DFT results

When conduction-band electrons in α-rhombohedral B is calculated with r2SCAN with spin–orbit coupling, the peak τ-scaled power factor σS²/τ at 300 K is 32 ×10¹⁰ W/(m K² s), the peak τ-scaled power factor σS²/τ at 600 K is 80 ×10¹⁰ W/(m K² s) and the peak τ-scaled power factor σS²/τ at 900 K is 120 ×10¹⁰ W/(m K² s).
We ran r2SCAN with spin–orbit coupling on conduction-band electrons in BeHgSe2 in I-42d, #122 and found that its highest power factor normalised by the relaxation time at 900 K with a Seebeck coefficient of magnitude no less than 100 microvolts per K is 7.9 ×10¹⁰ W/(m K² s).
When conduction-band electrons in ilmenite-type CuO3V in R-3, #148 is calculated with HSE06 with spin–orbit coupling, the peak τ-scaled power factor σS²/τ at 300 K is 30 ×10¹⁰ W/(m K² s), the peak τ-scaled power factor σS²/τ at 600 K is 43 ×10¹⁰ W/(m K² s) and the peak τ-scaled power factor σS²/τ at 900 K is 45 ×10¹⁰ W/(m K² s).
We ran r2SCAN with spin–orbit coupling on holes in FNbO4Zr in P2221, #17 and found that its peak τ-scaled power factor σS²/τ at 300 K is 15 ×10¹⁰ W/(m K² s), its peak τ-scaled power factor σS²/τ at 600 K is 36 ×10¹⁰ W/(m K² s) and its peak τ-scaled power factor σS²/τ at 900 K is 51 ×10¹⁰ W/(m K² s).